When interstitial C near the SiO2/4H-SiC interfaces on both polar faces (6.8 Å into 4H-SiC from interface 1 (Si-face (0001), SiO2/4H-SiC), 1 C + 2 Si bonds at q = +2, 1 C + 3 Si bonds at q = -2) is calculated with HSE06 (remark: one site in one model; this method missed its lab check), the isotropic C-13 hyperfine coupling of the atom with the most spin (charge state -1) is 54.9 MHz.